Computed values

Experiment gives NbSe2 (4H) a density of 6.46 g/cm³. r2SCAN+D4 gives NbSe2 [P-3m1] a calculated density of 5.98 g/cm3, an energy above the lowest-energy combination of other phases of 6 meV/atom and a total DOS at the Fermi energy of 0.30 per eV per atom. DFT-HSE06 predicts that Sc2O2S [P63/mmc] has a magnetic moment of 0.00 μ_B/atom.